Computed values

Crystal	Space group	Theory	mh* along b [mₑ]	Hole effective mass mh* at 9° from the (100) normal [mₑ]	Hole mass 9° off the c-axis [mₑ]
F5In2Sc	C2/c	DFT-r2SCAN	0.35	1.2	10